Calculated properties

We ran r2SCAN+rVV10 on a neutral In-on-Ni antisite in LiZrNiIn in F-43m (32-atom cell) (remark: doubtful: the moment doesn't fit the electron count, so bands are partly filled on this k-mesh) and found that its total spin moment per cell is 1.687 Bohr magnetons and its max. atomic spin moment ms is 0.162 Bohr magnetons.